First-principles data

Compound & Space group & measured & Functional & Formation enthalpy [eV/atom] \\
\hline
CuAlTe2 & I-42d & - & r2SCAN meta-GGA & -0.42 \\
orthorhombic Pt3Si & - & Pt3Si (phase not stated): formation enthalpy -211 kJ/mol (298 K) & r2SCAN meta-GGA & -0.53 \\
SbSc3Te2 & R-3m, no. 166 & - & r2SCAN+rVV10 & -1.31 \\
Ba8O24Sb4Zr3 & I4/mmm, no. 139 & - & r2SCAN meta-GGA & -2.86 \\
BaO3Ta & Pm-3m, no. 221 & - & DFT (PBEsol) & -2.99 \\
thortveitite-type indium pyrosilicate & - & - & r2SCAN meta-GGA & -2.51 \\
GaLiMg2 & Fm-3m, no. 225 & - & r2SCAN meta-GGA & -0.20 \\
In2P2Sr & P63/mmc, no. 194 & - & r2SCAN+rVV10 & -0.78 \\